- B1 zirconium carbide, Pb at the Zr position (Pb_Zr), 1 in 16: optB88-vdW DOS within ~0.4 eV of EF 0.224 states/eV per atom
- copper indium diselenide (CuInSe2) in I-42m, no. 121: OFR2 electron effective mass 0.25 m_0 [measured: CuInSe2 (chalcopyrite, I-42d): electron mass = 0.09 m_e (300 K, Faraday effect)]
- Fe1 Mo1 V2 in P4/mmm, no. 123, neutral missing vanadium atom (Va_V), 32-atom cell: r²SCAN avg. 1NN radial relaxation around the defect (+ outward, − inward) 0.006 angstrom, largest displacement of a host atom 0.069 angstrom
- In2SeS in Pmn21, (110) surface, 11.4 Å film: r2SCAN+D4 valence band maximum below the vacuum level 5.77 eV
- Hf2 Mg3 N6 Ta1 in C2/m, no. 12, neutral missing Mg atom (v_Mg) (site 1 of 2), 36-atom cell, from the pure elements: r2SCAN+rVV10 (remark: doubtful: it includes the strain energy of another functional's geometry) E_f 1.80 eV
- ScNiSn in F-43m, Au substituting for Ni, 1 in 8: r²SCAN unit-cell parameter a 6.183 angstrom, average distance from the impurity site to the 8 nearest atoms 2.805 angstrom, ΔV/V (per-atom volumes) 2.208 %
- Ti3Pt in Pm-3n, Mo substituting for Ti, 1 in 24: OFR2 (remark: doubtful: it includes the strain energy of another functional's geometry) substitutional energy 0.08 eV
- O6 Ta2 V1 in P-31m, no. 162, neutral vanadium self-interstitial, 27-atom cell: r2SCAN+SOC cell spin magnetic moment 9.998 Bohr magnetons, largest atomic spin magnetic moment 2.434 Bohr magnetons, magnitude of the largest atomic orbital magnetic moment 0.043 Bohr magnetons
- Al1 Au1 in Pnma, no. 62, Tl at the Al position (Tl_Al), 25% Tl: r²SCAN unit-cell parameter a 6.501 angstrom, unit-cell parameter b 3.626 angstrom, unit cell dimension c 6.357 angstrom, average distance from the impurity site to the 8 nearest atoms 2.962 angstrom, ΔV/V (per-atom volumes) 8.487 %
- Ge1 Mn6 V5 in Cmmm, no. 65: r²SCAN (remark: doubtful) net spin moment 0.42 Bohr magnetons per atom
- As1 Cu3 S4 in P-43m, no. 215, Si at the S position (Si_S), 1 in 16: SevenNet-l3i5 (machine-learned potential) substitutional energy 1.00 eV
- Ag5 Se6 Sn1 (010) in C2/m, no. 12, 5.8 Å film: r2SCAN+SOC (remark: doubtful: it includes the strain energy of another functional's geometry) surface formation energy 0.48 J/m²
- RbNiBr3 in P63/mmc, (11-20) surface, 10.9 Å film: HSE06 (remark: not the ground state) net spin moment 0.40 Bohr magnetons per atom
- Cs3MnH5 in I4/mcm, Ba substituting for Cs (8-fold site), 1 in 12: PET-OMat-S+D3(BJ) (machine-learned potential) substitutional energy -0.67 eV
- Ir2 Si2 Y1 in P4/nmm, no. 129: vdW-DF-cx DOS within ~0.4 eV of EF 0.474 states/eV per atom
- Co1 Ni1 Pt2 (110) in Pmm2, no. 25, 6.5 Å film: r²SCAN surface formation energy 1.75 J/m²
- WC-type tantalum nitride, Mo at the Ta position (Mo_Ta), 1 in 18: r²SCAN unit-cell parameter a 2.933 angstrom, unit cell dimension c 2.879 angstrom, average distance from the impurity site to the 6 nearest atoms 2.222 angstrom, ΔV/V (per-atom volumes) -0.394 %
- cesium manganese bromide (CsMnBr3) in P6_3/mmc, no. 194, (10-10) facet, 6.5 Å film: HISS (remark: not the ground state) valence band maximum below the vacuum level 6.41 eV
- Ag1 Cu7 in Cmmm, no. 65, Li at the Ag position (Li_Ag), 1 in 4: PBEsol DOS within ~0.4 eV of EF 0.295 states/eV per atom
- 1T'-tantalum ditelluride, P at the Te position (P_Te) (site 2 of 3), 1 in 18: HSE06+D3(BJ) (remark: doubtful: the cells may differ in a second way, such as a distortion that only some of them made, so their differences needn't come from the stated change) DOS within ~0.4 eV of EF 0.272 states/eV per atom
- Cl1 H2 Y1 (11-20) in P6/mmm, no. 191, 15.2 Å film: HSE06 valence band maximum below the vacuum level 5.12 eV
- ordered Zr0.5Ti0.5Te2 in C2/m, no. 12, nanosheet, 1 layer: rev-vdW-DF2 formation energy from the elements -0.69 eV atom⁻¹
- Pd4 Sb2 Y1 in P4_2/mnm, no. 136: PBEsol (remark: without LO-TO splitting) highest phonon wavenumber at q = 0 (without LO–TO splitting) 222 cm-1
- In3PAsSb in Pm, Si substituting for As (site 1 of 2), 1 in 4: HSE06 calculated HOMO-LUMO gap 0.000 eV